[DFT-HSE06] orthorhombic LaF3 (lanthanum(III) fluoride) in Pnma: calculated band gap = 9.74 eV [experiment: LaF3 (P-3c1): band gap = 10.0 eV (approximate)]
[DFT-HSE06] monoclinic Ac2BrNSe in C2/m: calculated band gap = 1.96 eV